DFT results

HSE06 hybrid DFT predicts that the (0001) surface of Ca2Pd6Si (space group R-3m) (10.1 Å film) has a calculated bandgap of 0.00 eV.
sX-LDA predicts that the (100) surface of Sr2CuCrO3S (space group P4/nmm) (9.7 Å film) has a calculated bandgap of 2.04 eV.
r2SCAN meta-GGA gives rhombohedral RuPt (space group R-3m) a calculated bandgap of 0.00 eV.
r2SCAN meta-GGA gives trigonal Na2CdSTe(11-20) surface (space group P3m1) (film thickness 9.1 Å) a calculated bandgap of 2.26 eV.